{"formula": "the reaction MoO2Br2* + Al* → MoO2Br* + AlBr* on Mo(111)", "xc": "rev-vdW-DF2", "Mo-Br distance in the transition state (breaking bond) [Å]": 3.82, "Br-Al distance in the transition state (forming bond) [Å]": 2.77, "magnitude of the transition state's imaginary frequency (rigid slab) [cm-1]": 38, "net Bader charge on the adsorbate in the transition state [e]": -1.55, "zero-point correction to the forward barrier [eV]": -0.02}